{"formula": "Pt₃RhSi₄Sr₂", "sg": "P-4m2, no. 115", "xc": "DFT (r2SCAN)", "lattice constant a [Å]": 4.220, "lattice constant c [Å]": 10.12}
{"formula": "Ge₂SbSe₃", "sg": "P2₁/m, no. 11", "xc": "r2SCAN+rVV10", "lattice constant a [Å]": 7.883, "lattice constant b [Å]": 3.717, "lattice constant c [Å]": 10.60, "density [g/cm³]": 5.390, "mean distance to the nearest neighbour [Å]": 2.536, "β of the conventional cell [°]": 90.04}
{"formula": "AsB₄P₂Sb", "sg": "P-4m2, no. 115", "xc": "DFT (r2SCAN)", "lattice constant a [Å]": 3.368, "lattice constant c [Å]": 9.602}
{"formula": "spinel manganese dioxide", "xc": "DFT (r2SCAN)", "remark": "not the ground state", "lattice constant a [Å]": 8.033, "experiment": "a = 8.029 Å (spinel (λ))"}
{"formula": "Ba₄Ga₃Ge", "sg": "Pmm2, no. 25", "xc": "DFT (r2SCAN)", "lattice constant a [Å]": 4.427, "lattice constant b [Å]": 4.985, "lattice constant c [Å]": 12.68}
{"formula": "AlPd₂", "sg": "Pnma, no. 62", "case": "Fe_Pd defect (site 2 of 2), 1-in-16 replacement", "xc": "DFT (r2SCAN)", "lattice constant a [Å]": 5.431, "lattice constant b [Å]": 4.047, "lattice constant c [Å]": 7.819, "mean distance from the doped site to its 13 nearest neighbours [Å]": 2.773, "change in volume per atom [%]": -0.113}
{"formula": "AsSn₂Te", "sg": "R3m, no. 160", "case": "Ge_As defect, 1-in-7 replacement", "xc": "DFT (r2SCAN)", "lattice constant a [Å]": 4.136, "lattice constant c [Å]": 23.12, "mean distance from the doped site to its 6 nearest neighbours [Å]": 2.897, "change in volume per atom [%]": -1.793}
{"formula": "Nb₅PSi₂", "sg": "Fmmm, no. 69", "case": "Sb_P defect, 1-in-4 replacement", "xc": "DFT (r2SCAN)", "lattice constant a [Å]": 9.322, "lattice constant b [Å]": 9.324, "lattice constant c [Å]": 11.89, "mean distance from the doped site to its 10 nearest neighbours [Å]": 2.873, "change in volume per atom [%]": 2.047}
{"formula": "ReSTe", "sg": "P-1, no. 2", "xc": "HSE06+D3", "lattice constant a [Å]": 6.638, "lattice constant b [Å]": 6.803, "lattice constant c [Å]": 6.869, "density [g/cm³]": 8.781, "mean distance to the nearest neighbour [Å]": 2.430, "mean spacing of the layers [Å]": 6.510}
{"formula": "Ag2HgSnS2Se2", "sg": "Fmm2", "case": "As substituting for S, 25% As", "xc": "DFT (r2SCAN)", "lattice constant a [Å]": 8.433, "lattice constant b [Å]": 8.311, "lattice constant c [Å]": 12.08, "mean distance from the doped site to its 4 nearest neighbours [Å]": 2.581, "change in volume per atom [%]": 0.263}
{"formula": "Be2CuGaTe4", "sg": "I-42m", "case": "Zn substituting for Ga, 1 in 4", "xc": "DFT (r2SCAN)", "lattice constant a [Å]": 5.812, "lattice constant c [Å]": 11.78, "mean distance from the doped site to its 4 nearest neighbours [Å]": 2.620, "change in volume per atom [%]": -0.365}
{"formula": "CuMoO4-III", "sg": "P-1", "case": "Hf substituting for Cu, 1 in 4", "xc": "DFT (r2SCAN)", "remark": "not the ground state", "lattice constant a [Å]": 4.731, "lattice constant b [Å]": 4.898, "lattice constant c [Å]": 5.790, "mean distance from the doped site to its 4 nearest neighbours [Å]": 2.033, "change in volume per atom [%]": 0.504}
{"formula": "Ag₄CdGe₂S₇", "sg": "Cc, no. 9", "case": "Zn_Ge defect (site 2 of 2), 1-in-4 replacement", "xc": "DFT (r2SCAN)", "lattice constant a [Å]": 17.47, "lattice constant b [Å]": 6.829, "lattice constant c [Å]": 10.61, "mean distance from the doped site to its 4 nearest neighbours [Å]": 2.321, "change in volume per atom [%]": -0.394}
{"formula": "Ca₂CuNi", "sg": "R3m, no. 160", "xc": "DFT (r2SCAN)", "lattice constant a [Å]": 4.065, "lattice constant c [Å]": 21.58, "density [g/cm³]": 3.266, "mean distance to the nearest neighbour [Å]": 2.663, "shortest distance between two atoms [Å]": 2.347}
{"formula": "V2CoNi2Si4", "sg": "P3m1", "case": "Zn substituting for Ni (next to 2 Si and 6 V), 1 in 8", "xc": "DFT (PBEsol)", "lattice constant a [Å]": 3.673, "lattice constant c [Å]": 10.28, "mean distance from the doped site to its 8 nearest neighbours [Å]": 2.639, "change in volume per atom [%]": 0.999}
{"formula": "stannite-type copper cadmium tin sulfide", "case": "Ca_Cu defect, 1-in-8 replacement", "xc": "DFT (r2SCAN)", "lattice constant a [Å]": 5.648, "lattice constant c [Å]": 11.12, "mean distance from the doped site to its 4 nearest neighbours [Å]": 2.664, "change in volume per atom [%]": 4.583}
{"formula": "chalcopyrite zinc tin arsenide", "case": "Ta_Zn defect, doped with 25% tantalum", "xc": "DFT (r2SCAN)", "lattice constant a [Å]": 5.928, "lattice constant c [Å]": 11.91, "mean distance from the doped site to its 4 nearest neighbours [Å]": 2.474, "change in volume per atom [%]": 3.382}
{"formula": "In2Ga6N7As", "sg": "P3m1", "xc": "DFT (r2SCAN)", "lattice constant a [Å]": 3.363, "lattice constant c [Å]": 22.30}
{"formula": "CuNaPRb", "sg": "P2₁/m, no. 11", "xc": "DFT (PBEsol)", "lattice constant a [Å]": 6.137, "lattice constant b [Å]": 5.255, "lattice constant c [Å]": 6.377, "density [g/cm³]": 3.340, "mean distance to the nearest neighbour [Å]": 2.683, "β of the conventional cell [°]": 101.1}
{"formula": "A15 Cr3Rh", "sg": "Pm-3n", "case": "Pt substituting for Rh, 1 in 8", "xc": "DFT (r2SCAN)", "lattice constant a [Å]": 4.600, "mean distance from the doped site to its 12 nearest neighbours [Å]": 2.602, "change in volume per atom [%]": 0.420}
{"formula": "Al₂Ga₂NP₃", "sg": "Pm, no. 6", "xc": "DFT (r2SCAN)", "lattice constant a [Å]": 7.440, "lattice constant b [Å]": 3.689, "lattice constant c [Å]": 10.32}
{"formula": "PtSSe₃Sn", "sg": "Cm, no. 8", "xc": "HSE06+D3", "lattice constant a [Å]": 13.17, "lattice constant b [Å]": 3.717, "lattice constant c [Å]": 6.413, "density [g/cm³]": 6.909, "mean distance to the nearest neighbour [Å]": 2.476, "β of the conventional cell [°]": 116.8}
{"formula": "AlRhRuTi", "sg": "F-43m, no. 216", "case": "Ga_Al defect, 1-in-8 replacement", "xc": "DFT (r2SCAN)", "lattice constant a [Å]": 6.049, "mean distance from the doped site to its 8 nearest neighbours [Å]": 2.629, "change in volume per atom [%]": 0.036}
{"formula": "Ti2Ta5Nb", "sg": "I4/mmm", "xc": "DFT (r2SCAN)", "lattice constant a [Å]": 6.591, "lattice constant c [Å]": 6.538}